First-principles data

- trigonal SnGe (P3m1): LDA lattice parameter along the a axis 4.264 Å, c 14.03 Å
- ZrTiN2Cl2 (Pmm2), sheet, 1 layer: PBE+D3(BJ) (remark: doubtful) electron affinity χ 5.2 eV
- monoclinic Pt3Au2Cu (C2/m): EAM (force field) lowest zone-centre optic mode frequency (negative when imaginary) 64.18 1/cm
- GaAl3O6 (R3), neutral Al vacancy (site 2 of 3), 40-atom cell: GGA-PBEsol M_tot per cell 3 μ_B, maximum site-projected spin moment 0.341 μ_B
- (11-20)-oriented CuPt-ordered InGaAs2 surface, 12.5 Å thick layer: HSE06 computed lowest direct bandgap 1.403 eV [measured: Ga0.5In0.5As (alloy, F-43m): band gap 0.72 eV (polycrystal, 300 K, direct, n = 5e16 to 2.5e18 cm-3, photoconductivity)]
- InGaBi2 (P-4m2), (001) surface, 14.4 Å film: GGA-PBEsol average nearest-neighbor distance ⟨d_NN⟩ 2.999 Å, height difference between the highest and lowest nuclei in the film 13.16 Å, shortest interatomic distance d_min 2.955 Å
- trigonal gallium arsenide (GaAs) (P3m1): GGA-PBEsol lattice parameter along the a axis 3.994 Å, c 6.582 Å
- trigonal HfSeS (P3m1), substitutional Al impurity at the Hf site (site 1 of 2), substitution level 1/8: r²SCAN computed electronic gap between occupied and empty levels 0.000 eV
- hexagonal niobium disulfide (NbS2) (P63/mmc), 2D sheet, 3L: PBE+D3(BJ) density of states N(E) averaged over approximately E_F ± 0.2 eV 0.832 states/eV per atom
- trigonal Zn5C2Te (P31m), neutral Zn vacancy (site 2 of 2), biaxially strained by -2% in the (0001) plane (ordered-cell indices), supercell of 24 atoms, chemical potentials of the pure elements: GGA-PBE formation energy 1.8 eV
- Bi2Sb2Se3Te3, neutral Te vacancy (next to 3 Bi) in a sheet, 20-atom supercell: GGA-PBE (remark: doubtful) electron affinity χ 4.6 eV
- trigonal BaSr2MgGe2O8 (P-3m1), substitutional P impurity at the O site (2-fold site), substitution level 1/16: GGA-PBE lattice parameter along the a axis 5.693 Å, c 7.490 Å, mean distance between the dopant and the closest atom 2.195 Å, lattice volume change on a per-atom basis 4.491 %
- triclinic Sn3Si2C4Ge (P1): PET-OMat-S+D3(BJ) (machine-learned potential) bulk modulus B 130 GPa
- ScAlO3 (R32), F substituting for O (next to 2 Al and 2 Sc), 1 in 24: GGA-PBE lattice parameter along the a axis 5.123 Å, c 13.70 Å, average of the 4 shortest interatomic distances from the doping site 2.159 Å, lattice volume change on a per-atom basis 0.679 %
- tetragonal Ru2GeSi (P4/mmm): GGA-PBEsol density of states N(E) averaged over approximately E_F ± 0.2 eV 0.167 states/eV per atom, G_Hill 102.1 GPa, Young's modulus E in the Hill approximation 270.4 GPa, c11 479.8 GPa, c12 138.5 GPa, c13 149.4 GPa
- rocksalt lithium hydride, substitutional Ga impurity at the Li site, substitution level 1/27: PW91 (remark: doubtful: it includes the strain energy of another functional's geometry) ΔE_sub 3.1 eV
- rocksalt scandium nitride (Fm-3m), substitutional Zr impurity at the Sc site, substitution level 1/16: GGA-PBE lattice parameter along the a axis 4.515 Å, average of the 6 shortest interatomic distances from the doping site 2.241 Å, lattice volume change on a per-atom basis 0.275 %
- tetragonal magnesium acetylide (MgC2) (I4/mmm), (001) slab, 16.9 Å thick layer: LDA computed lowest direct bandgap 2.115 eV
- tetragonal SnCuPF (P4/mmm): GGA-PBEsol density of states N(E) averaged over approximately E_F ± 0.4 eV 0.173 states/eV per atom
- (001)-oriented B19 MoIr surface (Pmma), 9.7 Å thick layer: GGA-PBE density of states N(E) averaged over approximately E_F ± 0.2 eV 0.943 states/eV per atom
- (101)-oriented fct iron platinum surface, 4.4 Å thick layer: GGA-PBE density of states N(E) averaged over approximately E_F ± 0.2 eV 0.944 states/eV per atom, spin polarisation of the electronic states near the Fermi level -65.88 %, maximum site-projected spin moment 3.187 μ_B
- cubic VCoSb (F-43m), neutral Sb vacancy, 24-atom supercell: GGA-PBEsol M_tot per cell 2.817 μ_B, maximum site-projected spin moment 1.647 μ_B
- (11-20)-oriented rhombohedral InAlPAs surface (R3m), 10.3 Å thick layer: GGA-PBE E_surf 0.5 J/m2
- monoclinic MgZn2Cd3O6 (Cm): SevenNet-0 (machine-learned potential) G_Hill 28.21 GPa, Young's modulus E in the Hill approximation 77.85 GPa, maximum zone-centre phonon frequency ω_max of the modelled cell 519.9 1/cm, E_mix (ref. MgZn5O6 and MgCd5O6, both P31m) 3.255 meV atom⁻¹
- 3C-silicon carbide (F-43m), neutral antisite Si on the C sublattice, 54-atom supercell: HSE06@PBE computed maximum bandgap in the neighbourhood of the Fermi energy 1.462 eV, computed electronic gap between occupied and empty levels 1.462 eV [measured: undoped SiC (β, sphalerite, F-43m): band gap 2.3 eV (298 K)]
- cubic PbGe (F-43m): TPSS density of states N(E) averaged over approximately E_F ± 0.4 eV 0.171 states/eV per atom
- hexagonal zirconium trichloride (ZrCl3) (P63/mcm), substitutional S impurity at the Cl site, substitution level 1/18: r2SCAN+D3(BJ) (remark: doubtful) density of states N(E) averaged over approximately E_F ± 0.4 eV 0.099 states/eV per atom
- trigonal ZrSn2S5Se (P3m1), substitutional As impurity at the Se site, substitution level 1/4: r2SCAN+D3(BJ)-ATM (remark: doubtful: the moment doesn't fit the electron count, so bands are partly filled on this k-mesh) M_tot per cell 0.778 μ_B, maximum site-projected spin moment 0.239 μ_B
- hexagonal BaGaBO3H2 (P63/m), substitutional Ge impurity at the B site, 16.7% Ge-doped: GGA-PBEsol computed maximum bandgap in the neighbourhood of the Fermi energy 2.272 eV, computed electronic gap between occupied and empty levels 0.363 eV
- orthorhombic GaAlNP (P2221): GGA-PBE density 3.788 g/cm^3, average nearest-neighbor distance ⟨d_NN⟩ 2.085 Å, lattice parameter along the a axis 4.977 Å, unit-cell edge length b 4.981 Å, c 5.011 Å, average bond length from P to its 4 closest atoms 2.306 Å
- manganese phosphide (MnP), slab cut parallel to the (100) plane, about 10 Å thick, with arsenic in place of the outermost phosphorus: r²SCAN net magnetic moment μ 1.1 μ_B/atom
- titanium diantimonide (TiSb2), slab cut parallel to the (101) plane, about 11 Å thick, with lead in place of the outermost antimony: r²SCAN density of states N(E) averaged over approximately E_F ± 0.2 eV 0.562 states/eV per atom